{"compound": "Rb4La2BiSbF16", "space_group": "P1", "method": "r²SCAN, at 0 K, by one route", "spontaneous polarization [μC/cm²]": 23.0}
{"compound": "cervantite (antimony dioxide)", "method": "r²SCAN, at 0 K, by one route", "spontaneous polarization [μC/cm²]": 5.8}
{"compound": "gamma-Bi2MoO6", "method": "PBEsol, at 0 K, by one route", "spontaneous polarization [μC/cm²]": 75.7}
{"compound": "V2Mo3O14", "space_group": "No. 5", "method": "r²SCAN+U, at 0 K, by one route", "spontaneous polarization [μC/cm²]": 33.0}
{"compound": "bismuth iron chromium oxide", "space_group": "No. 4", "method": "r²SCAN, at 0 K, by one route", "spontaneous polarization [μC/cm²]": 56.3, "experiment": "Bi2FeCrO6 (phase not stated): spontaneous polarisation 60 μC/cm² (film, along [001], 77 K)"}
{"compound": "K3Bi3Ti4V2O18", "space_group": "P2", "method": "r²SCAN, at 0 K, by one route", "spontaneous polarization [μC/cm²]": 125.3}
{"compound": "Bi6Mo2TeO18", "space_group": "No. 1", "method": "r²SCAN, at 0 K, by one route", "spontaneous polarization [μC/cm²]": 60.2}
{"compound": "Sr3Pb2Ti6SnO18", "space_group": "No. 8", "method": "r²SCAN, at 0 K, by one route", "spontaneous polarization [μC/cm²]": 110.4}
{"compound": "RbGeF3", "space_group": "Pna21", "method": "r²SCAN, at 0 K, by one route", "spontaneous polarization [μC/cm²]": 28.5}
{"compound": "WMoO6", "space_group": "No. 146", "method": "r²SCAN+U, at 0 K, by one route", "spontaneous polarization [μC/cm²]": 84.5}
{"compound": "molybdite (molybdic anhydride)", "method": "r²SCAN+U, at 0 K, by one route", "spontaneous polarization [μC/cm²]": 0}
{"compound": "La2BiFe3O9", "space_group": "No. 158", "method": "r²SCAN+U, at 0 K, by one route", "spontaneous polarization [μC/cm²]": 40.3}
{"compound": "Mg2Zn3Ti5O15", "space_group": "No. 148", "method": "r²SCAN+U, at 0 K, by one route", "spontaneous polarization [μC/cm²]": 0}